- low-density a-InGaZnO4 (ρ = 4.75 g/cm³), In atom (with a share of the trapped electrons; neighbours O at 2.14, 2.16, 2.18, 2.33 and 2.41 Å; nearest metal In at 2.97 Å; 2.78 Å from the defect) at interstitial H (charge -1; as a hydroxyl; nearest metals Zn at 2.5 Å, In at 2.8 Å, Ga at 2.9 Å, In at 2.9 Å and Ga at 3.5 Å): r²SCAN (remark: a learned potential made the glass; it may ionize in a larger cell; metals trap two of the electrons, and in HSE06 such forms are almost never as stable as charge +1; includes a lasting rearrangement of the glass) change in atomic-sphere s occupancy Δns (same atom, with the defect minus without) 0.08